Compound & Symmetry & Case & Functional & Result \\
\hline
MgPtB$_2$O$_6$ & R$\bar{3}$, no. 148 & evaluated at temperature T = 600 K & r2SCAN & a-axis phonon thermal conductivity κ$_{ph}$ 14 W/m-K; lattice thermal conductivity along [010] 14 W/m-K; κ$_L$ along c 7.0 W/m-K \\
tetragonal LaOF & P4/nmm & at 600 K & r2SCAN & a-axis phonon thermal conductivity κ$_{ph}$ 4.2 W/m-K; lattice thermal conductivity along [010] 4.2 W/m-K; κ$_L$ along c 2.3 W/m-K \\
zinc indium selenide (ZnIn$_2$Se$_4$) & P$\bar{4}$2m, no. 111 & evaluated at temperature T = 300 K & r2SCAN+rVV10 & a-axis phonon thermal conductivity κ$_{ph}$ 6.2 W/m-K; lattice thermal conductivity along [010] 6.2 W/m-K; κ$_L$ along c 5.9 W/m-K \\
Pa$_2$PbO$_6$ & P$\bar{3}$m1, no. 164 & evaluated at temperature T = 300 K & r2SCAN & a-axis phonon thermal conductivity κ$_{ph}$ 3.3 W/m-K; lattice thermal conductivity along [010] 3.3 W/m-K; κ$_L$ along c 2.3 W/m-K \\
AlScLa$_2$O$_6$ & P2$_1$/c, no. 14 & evaluated at temperature T = 600 K & r2SCAN & a-axis phonon thermal conductivity κ$_{ph}$ 2.9 W/m-K; lattice thermal conductivity along [010] 2.8 W/m-K; κ$_L$ along c 2.6 W/m-K \\
Al2GeS & I-42d & at 600 K & r2SCAN & a-axis phonon thermal conductivity κ$_{ph}$ 7.3 W/m-K; lattice thermal conductivity along [010] 7.3 W/m-K; κ$_L$ along c 8.0 W/m-K \\
Sr3ScRhO6 & R-3c & at 600 K & r2SCAN & a-axis phonon thermal conductivity κ$_{ph}$ 2.7 W/m-K; lattice thermal conductivity along [010] 2.7 W/m-K; κ$_L$ along c 5.1 W/m-K \\
BiYCaSrO$_6$ & P$\bar{1}$, no. 2 & evaluated at temperature T = 300 K & r2SCAN & lattice contribution to the thermal conductivity 2.3 W/m-K; monoisotopic lattice thermal conductivity 2.3 W/m-K; phonon thermal conductivity for a grain size of 100 nm 1.8 W/m-K; thermal diffusivity α (lattice only) 0.95 mm²/s; volumetric heat capacity at constant volume 2.39 MJ/(m³ K); heat-capacity-weighted anharmonic linewidth (% of frequency) 4.3 \\
β-cadmium monouranate & - & evaluated at temperature T = 300 K & r2SCAN & a-axis phonon thermal conductivity κ$_{ph}$ 8.4 W/m-K; lattice thermal conductivity along [010] 6.0 W/m-K; κ$_L$ along c 13 W/m-K \\
W$_2$CoLi$_2$O$_8$ & P$\bar{1}$, no. 2 & evaluated at temperature T = 300 K & r2SCAN+U & lattice contribution to the thermal conductivity 5.0 W/m-K; monoisotopic lattice thermal conductivity 5.1 W/m-K; phonon thermal conductivity for a grain size of 100 nm 3.7 W/m-K; thermal diffusivity α (lattice only) 1.7 mm²/s; volumetric heat capacity at constant volume 2.92 MJ/(m³ K); heat-capacity-weighted anharmonic linewidth (% of frequency) 2.1 \\
Lu$_2$GeO$_5$ & P2$_1$/c, no. 14 & evaluated at temperature T = 600 K & r2SCAN & a-axis phonon thermal conductivity κ$_{ph}$ 1.7 W/m-K; lattice thermal conductivity along [010] 2.1 W/m-K; κ$_L$ along c 1.7 W/m-K \\
SrGe4O9 & P321 & at 300 K & r2SCAN & a-axis phonon thermal conductivity κ$_{ph}$ 1.1 W/m-K; lattice thermal conductivity along [010] 1.1 W/m-K; κ$_L$ along c 3.6 W/m-K \\